GGA-PBEsol run on fluorite CaF2, -0.5% [111] uniaxial strain finished: effective mass of electrons = 0.55 m0
SCAN+rVV10 run on rhombohedral KNbO3 (space group R3m) finished: effective mass of electrons = 0.75 m0